orthorhombic SnGeSSe (space group Pmc21), ultrathin sheet, thickness 1 layer by rev-vdW-DF2 -> hole eff. mass (directional harmonic avg.) 0.338 m_e
wurtzite BP(10-10) (space group P63mc), 16.6 Å thick film by RPBE (remark: doubtful: it includes the strain energy of another functional's geometry) -> surface energy 1.5 J/m²